At the PBEsol level, Ti_Pt[0] in tetragonal Ti2Pt2InSb in I-42d (cell size N_atoms = 24) shows a net spin magnetisation per cell of 3.99 μ_B and a maximum spin magnetic moment on a single atom of 1.163 μ_B.

According to r2SCAN, a 2D slab of rhombohedral SiP in R3m (4 ML) has an electron affinity of 4.5 eV.

According to r2SCAN, a (110)-oriented surface of tetragonal TaRuO4 in I41md (slab thickness = 9.6 Å) has an electron affinity of 6.2 eV.

According to PBEsol, a neutral Cu-on-Ga antisite in CuInGa4O8 in F-43m (28-atom cell) has a density of states within about 0.4 eV of the Fermi energy of 0.330 states/eV per atom, a spin polarisation of the electronic states near the Fermi level of -45.97 %, a net spin magnetisation per cell of 2.014 μ_B and a maximum spin magnetic moment on a single atom of 0.645 μ_B.

According to TM, a (001)-oriented surface of cubic BaPtGa in P213 (slab thickness = 6.8 Å) (remark: doubtful: it includes the strain energy of another functional's geometry) has a specific surface energy of 0.9 J/m2.

According to r2SCAN, Al_P[0] (site 3 of 3) in orthorhombic Ga5AlP3Sb3 in Pmm2 (24-atom supercell, elemental reference states) has a formation energy E_f of 3.1 eV.

According to MEAM (force field), the (100) surface of PtNi8 in I4/mmm (15.0 Å film) has a specific surface energy of 1.9 J/m2.

At the PBEsol level, tetragonal HfPtPd2 in P4/mmm shows a density of states within about 0.4 eV of the Fermi energy of 0.344 states/eV per atom, a G_Hill of 103.7 GPa, a polycrystalline Young's modulus (Hill) of 269.1 GPa, a C11 of 328.9 GPa, a C12 of 180.4 GPa and a C13 of 163.7 GPa.

According to r2SCAN, Sc substituting for Zr (site 4 of 4) in Zr5Te6 in P-3m1 (1 in 15) has a cell length a of 11.86 Å, a c-axis length of 7.118 Å, a doped-site bond distance d_avg, averaged over the 11 nearest neighbours of 3.290 Å and a ΔV/V (per-atom volumes) of 0.236 %.

According to TASK, a slab cut parallel to the (0001) plane of Au2Ag3 (parent-cubic {111} orientation, thickness of about 12 Å, with replacement of the outermost silver by lithium) has an electron work function of 3.6 eV.

According to PBEsol, Cs2AgBiI6 in Fm-3m has a volume of 43 Å3/atom.

At the PET-MAD-S 1.6 (machine-learned potential) level, v_Y[0] (next to 1 C, 1 N and 4 O) in tetragonal Y4CNO2 in I4/mmm (32-atom supercell, elemental reference states) shows a formation energy E_f of 2.2 eV.